HfTaC2 (P4/mmm) by GGA-PBEsol => lattice constant a 3.202 Å, lattice constant c 4.516 Å, density 13.76 g/cm³, mean distance to the nearest neighbour 2.258 Å [measured: Ta0.5Hf0.5C (alloy, rock salt, Fm-3m): density = 13.6 g/cm³ (X-ray diffraction)]
SrMnGa4O8 (Imm2) by PBE+U => lattice constant a 7.991 Å, lattice constant b 9.130 Å, lattice constant c 5.139 Å
CoNiAl2 (P4/mmm) by GGA-PBE => lattice constant a 2.892 Å, lattice constant c 5.691 Å, density 5.987 g/cm³, mean distance to the nearest neighbour 2.484 Å, shortest distance from Al to its first shell of neighbours 2.476 Å, longest distance from Al to its first shell of neighbours 2.897 Å
Al8NAs4Sb3 (P3m1), at 0.5 GPa by GGA-PBEsol => lattice constant a 4.024 Å, lattice constant c 26.59 Å, density 3.984 g/cm³, mean distance to the nearest neighbour 2.406 Å, shortest distance from Al to its first shell of neighbours 1.854 Å, longest distance from Al to its first shell of neighbours 2.669 Å